Calculated properties

Within r²SCAN+U+rVV10 shifted to the HSE06 gap, TlWBr3Cl3 (space group Cm) is found to have a n(589 nm) at 37° from c of 2.16, a principal refractive index at 589 nm (26° from b) of 2.55 and an index of refraction at 15° to the a-axis for a wavelength of 589 nm of 3.08.
Within r²SCAN+rVV10 shifted to the HSE06 gap, barium strontium lead bromide (BaSrPb2Br8) (space group #47) is found to have a refractive index along the a axis at 589 nm of 2.13, an index of refraction for b-polarized light (589 nm) of 2.12 and a refractive index for 589 nm light polarised parallel to the c-axis of 2.13.
potassium strontium cerium oxide (K2SrCeO4) (space group #10) was studied in r²SCAN shifted to the HSE06 gap, where its n(589 nm) at 40° from c equals 1.78, its index of refraction for b-polarized light (589 nm) equals 1.87 and its index of refraction at 21° to the a-axis for a wavelength of 589 nm equals 1.94.
Within r²SCAN shifted to the HSE06 gap, Na3CrRh2Se6 (space group C2/m) is found to have a refractive index along c* at a wavelength of 589 nm of 3.61, an index of refraction at 13° to the a-axis for a wavelength of 589 nm of 4.63 and a principal refractive index at 589 nm (13° from b) of 4.78.
Within r²SCAN shifted to the HSE06 gap, Sm5O4(SeO3)2Cl3 (space group C2/m) is found to have a n(589 nm) at 27° from c of 1.87, an index of refraction for b-polarized light (589 nm) of 1.93 and an index of refraction at 27° to the a-axis for a wavelength of 589 nm of 1.98.
Within r²SCAN shifted to the HSE06 gap, strontium lead fluoride (Sr2PbF8) (space group #8) is found to have a n(589 nm) at 14° from c of 1.60, an index of refraction at 22° to the a-axis for a wavelength of 589 nm of 1.63 and an index of refraction for b-polarized light (589 nm) of 1.65.
Within r²SCAN shifted to the HSE06 gap, holmium bismuth cadmium oxide (HoBiCd2O6) (space group #146) is found to have a no(589 nm) of 2.21 and a refractive index for 589 nm light polarised parallel to the c-axis of 2.17.
Ba2SrY2Cu2PtO10 (space group #12) was studied in r²SCAN shifted to the HSE06 gap, where its n(589 nm) at 45° from c equals 2.03, its index of refraction for b-polarized light (589 nm) equals 2.04 and its index of refraction at 29° to the a-axis for a wavelength of 589 nm equals 2.16.
Within r²SCAN shifted to the HSE06 gap, MgGeAs2 (space group #122) is found to have a no(589 nm) of 3.84 and a refractive index for 589 nm light polarised parallel to the c-axis of 4.02.
HgBeTe2 (space group Pmc21) was studied in r²SCAN+rVV10 shifted to the HSE06 gap, where its refractive index along the a axis at 589 nm equals 3.50, its index of refraction for b-polarized light (589 nm) equals 3.57 and its refractive index for 589 nm light polarised parallel to the c-axis equals 3.55.
strontium manganese chloride (SrMnCl4) (space group #141) was studied in r²SCAN+U+rVV10 shifted to the HSE06 gap, where its no(589 nm) equals 1.67 and its refractive index for 589 nm light polarised parallel to the c-axis equals 1.71.
Within r²SCAN+rVV10 shifted to the HSE06 gap, Sr8As5Br (space group #82) is found to have a no(589 nm) of 3.33 and a refractive index for 589 nm light polarised parallel to the c-axis of 3.52.